Ru single atom on free-standing graphene with a V_C defect whose 3 nearest-neighbour atoms are substituted by N, as adsorbed, periodic sheet model with 71 atoms; r2SCAN+rVV10; work function on the side with the atom: 3.33 eV
adsorbed CHC on the (10-11) surface of ruthenium, lateral cell area: 0.93 nm²; rev-vdW-DF2; work function at an adsorbate density of 7.6 nm⁻²: 3.92 eV; Δq_Bader per adsorbate (mean, negative for electron gain) at 7.6 nm⁻²: -0.60 e; work function at an adsorbate density of 8.6 nm⁻²: 3.61 eV; Δq_Bader per adsorbate (mean, negative for electron gain) at 8.6 nm⁻²: -0.59 e; work function at an adsorbate density of 9.7 nm⁻²: 3.85 eV; Δq_Bader per adsorbate (mean, negative for electron gain) at 9.7 nm⁻²: -0.55 e
H/Cu(110) with 1.4 H atoms nm⁻² adsorbed on the originally clean surface, A = 0.72 nm² per surface cell; RPBE//r2SCAN+rVV10 (remark: r2SCAN+rVV10 missed its lab check on level shifts); work function: 4.29 eV; work-function difference, modified minus unmodified surface: -0.01 eV
iridium (space group Fm-3m), freestanding [111]-oriented nanowire, 0.44 nm in diameter,, 7 atoms/cell; r²SCAN (remark: this method missed its lab check on elements' work functions; magnetic here, unlike the bulk, perhaps spuriously; counted from a Fermi level inside its gap); work function: 4.91 eV